Simulation summary

Crystal	Symmetry	Case	Theory	Result
La₃N₂S	P3̄m1	-	DFT (r2SCAN)	calculated VBM–CBM gap 0.00 eV
CsCOF₃	P2₁/c	neutral vacancy on the F sublattice (4-fold site), 24-atom cell	v2-sregTM	total magnetic moment per cell 1 Bohr magnetons; largest atomic spin magnetic moment 0.303 Bohr magnetons